PtSn4-type IrSn4, uniaxial [001] strain of -1% by r2SCAN (remark: doubtful) -> electronic DOS in a window of about ±0.2 eV centered on the Fermi energy 0.352 states/eV per atom, strain energy per atom 1.006 meV/atom
Fe6Sc2N in P4/mmm, cell parameters taken from Fe6Ga2N by HLE17 -> magnetic moment per atom 1.3 Bohr magnetons per atom
CoPtNi2Al4 in I4mm by PET-OMat-S (machine-learned potential) -> bulk modulus K 163 GPa
MgIn2Se2Te2 in C2 by OFR2 (remark: doubtful: it includes the strain energy of another functional's geometry) -> E_f -0.7 eV/atom